Calculated properties

1T-VSe₂ [P3̄m1], Zr_V, on 1 of 9 sublattice sites by BEEF-vdW (remark: not the ground state; doubtful) → density of states within about 0.4 eV of the Fermi level 0.679 states/eV per atom
trigonal Eu₂O₂S [P3̄m1], (101̄1) surface, 8.9 Å thick film by HSE06 hybrid DFT → largest spin moment on one atom 6.003 μB
Mg4YPt2 [P42/mnm], In substituting for Mg, 1 in 32 by r2SCAN meta-GGA → lattice constant a 7.947 Å, lattice constant c 4.452 Å, mean distance from the doped site to its 9 nearest neighbours 2.923 Å, change in volume per atom 0.160 %
Pt3Al [I4/mcm], Bi substituting for Al, 1 in 8 by DFT (PBEsol) → substitution energy 2.84 eV
TaRu6Al5 [C2/m], Ni substituting for Ru (next to 7 Al, 6 Ru and 1 Ta), 1 in 18 by HSEsol → density of states within about 0.4 eV of the Fermi level 0.394 states/eV per atom
orthorhombic TcF₂Cl₂ [Cmmm], neutral V_Tc, 30-atom supercell, elemental reference states by HSE06 hybrid DFT (remark: doubtful: it includes the strain energy of another functional's geometry) → defect formation energy 6.93 eV
trigonal Ba₃Al₂SnO₉ [P3̄m1] by r2SCAN meta-GGA → density 6.355 g/cm³, mean distance to the nearest neighbour 2.125 Å, lattice constant a 5.638 Å, lattice constant c 6.915 Å, mean distance from Ba to its 12 nearest neighbours 2.821 Å
In4GaP4Sb [Imm2], (010) surface, 6.3 Å film by HISS+SOC → theoretical band gap 0.33 eV
monoclinic AlGaGe₂O₇ [Cc] by DFT (PBEsol) → energy of mixing from Al2Ge2O7 and Ga2Ge2O7 in the C2/c structure 1.113 meV/atom
trigonal Sr₆AgCu [P3̄1c], Pt_Ag, on 1 of 4 sublattice sites by SOGGA → density of states within about 0.4 eV of the Fermi level 0.891 states/eV per atom
Zr4N5 [I4/m], (100) surface, 7.2 Å film by HSE06 hybrid DFT → density of states within about 0.2 eV of the Fermi level 0.140 states/eV per atom
hexagonal MgZnIn [P6̄m2], (112̄0) surface, 9.3 Å thick film by r2SCAN meta-GGA (remark: doubtful) → density of states within about 0.2 eV of the Fermi level 0.441 states/eV per atom
cubic Ba₂AlBiO₆ [Fm3̄m] by HSE06 hybrid DFT → theoretical band gap 1.38 eV
tetragonal MgZnSn₂As₄ [I4̄], Ga_Sn (site 1 of 2), on 1 of 10 sublattice sites by r2SCAN meta-GGA → lattice constant a 5.946 Å, lattice constant c 11.83 Å, mean distance from the doped site to its 4 nearest neighbours 2.464 Å, change in volume per atom -1.215 %
orthorhombic Mo₅B₃ [Fmmm], C_B (10-fold site), on 1 of 12 sublattice sites by HSE06 hybrid DFT → substitution energy 2.26 eV
tetragonal MnGaSi [I4/mmm], neutral V_Ga, 30-site supercell by r2SCAN meta-GGA → mean outward shift of the defect site's first shell of neighbours -0.007 Å, largest shift of a host atom 0.115 Å
LaBiO2Se [P21/m], (010) surface, 8.1 Å film by HSE12s → ionization energy 4.81 eV
V3Mo2Pd [P4/mmm] by DFT (PBEsol) → density of states within about 0.4 eV of the Fermi level 1.014 states/eV per atom
hexagonal In₃AlO₆ [P6̄m2] by DFT (PBEsol) → energy of formation -1.91 eV/atom
triclinic Li₄Ta₇Nb₅O₃₂ [P1] by DFT (PBEsol) → volume 11.4 Å³/atom
trigonal MnHfAs₂ [P3̄m1], P_As (next to 6 Hf), 25% P substitution by optB88-vdW → density of states within about 0.4 eV of the Fermi level 0.508 states/eV per atom, spin polarisation near the Fermi level -9.58 %, net spin moment of the cell 6.302 μB, largest spin moment on one atom 3.013 μB
CsCl-type NpAs [Pm3̄m], (110) surface, 9.7 Å thick film by MS-PBEl (remark: doubtful: it includes the strain energy of another functional's geometry) → surface energy 0.92 J/m2
rhombohedral Ti₂AlC [R3m], (112̄0) surface, 4.5 Å thick film by DFT-LDA → theoretical band gap 0.00 eV; vs experiment: bulk Ti2AlC (MAX phase): band gap 0 eV (metallic, no gap)
tetragonal Ti₂TaNi [P4/mmm] by MACE-MPA-0 (machine-learned potential) (remark: doubtful: it relaxed to a cell whose proportions differ from the given one's by over 8%) → energy of formation -0.18 eV/atom